Within GAM, KAg3SnSe4 in P-43m is found to have an average electron effective mass of 0.22 m₀.
VZrTa3N5 in P3m1 was studied in PBEsol, where its volume per atom equals 10.5 Å3/atom.